Computed values

Task: estimate the ωB97M-V/SMD//B3LYP-D4 result for the Ge-H oxidation step for SiGe in aqueous PAA (peracetic acid) modeled with the GeH(SiH3)2-H cluster (single-step oxidation in 1 M etchant, 3 extra water molecules treated explicitly) (remark: this method missed its lab check; probably too high, as this functional overestimates saddles with a long O-O bond).
Answer: electronic energy of the transition state relative to the separated reactants (Ge-O forms, H-O forms, Ge-H breaks, O-O breaks and 2 H transfers) 87.3 kJ/mol

Q: What does ωB97M-V/SMD//B3LYP-D4 give for the Ge-H oxidation step for SiGe in aqueous PAA (peracetic acid) modeled with the GeH(SiH3)(OH)-H cluster (single-step oxidation in 1 M etchant, 3 extra water molecules treated explicitly) (remark: this method missed its lab check; probably too high, as this functional overestimates saddles with a long O-O bond)?
A: The electronic energy of the transition state relative to the separated reactants (Ge-O forms, H-O forms, Ge-H breaks and O-O breaks) is 79.7 kJ/mol.